Calculated properties

Q: What does r2SCAN+rVV10 give for one Ag atom on free-standing graphene with a four-atom hole (one C and its three neighbours) (at its deepest site)?
A: The distance from the sheet's mid-plane is 0.04 Å, the atoms-in-molecules (AIM) charge on Ag is 0.67 e and the shortest Ag–C interatomic distance is 2.02 Å.

Task: estimate the transition-state theory on rev-vdW-DF2//r2SCAN+rVV10 result for the reaction O-H* + Hf(NMe2)4 → O-Hf(NMe2)3* + HNMe2 (Hf(NMe2)4 = tetrakis(dimethylamido)hafnium) at a full inhibitor layer of acetylacetone (enol) (bound by Hacac + OH* → C5H7O2* + H2O; 3.1 per nm²), less one molecule per cell, on a-Ta2O5 (4.7 OH/nm²) (1.27 nm² cell, gas at 10 Pa) (remark: not checked against measurements; one patch of a glass that a learned potential made; other bonds change too; the slab has a lower form; with estimated vibrations).
Answer: log10 of the back-reaction rate constant in s⁻¹ at 250 °C 8.4 and base-10 logarithm of the reactive sticking coefficient, 250 °C 0.0

Q: What does DFT (LDA) give for TiO2 in its anatase form ((100) film at +1% biaxial strain, space group Imma) (remark: not checked against measurements)?
A: The strain energy relative to the unstrained cell is 6.6 meV per formula unit and the avg. in-plane stress (tensile +, compressive −) is 3.0 GPa.

Task: estimate the DFT-r2SCAN result for an O atom (bonded to 1 In and 2 Ga; 2.77 Å from the defect) at an O vacancy (charge 0; the missing O was bonded to 2 In and 1 Ga; nearest metals Ga at 1.6 Å, In at 1.8 Å, In at 2.4 Å, Ga at 3.3 Å and Zn at 3.4 Å) in melt-quenched amorphous InGaZnO4 (quench rate 3 K/ps) (remark: not checked against measurements; a learned potential made the glass; with the core hole its sign may differ).
Answer: ΔE_B(O 1s, initial state) with respect to the pristine-film O average -0.51 eV and defect-induced initial-state shift in the O 1s binding energy of the same atom -0.06 eV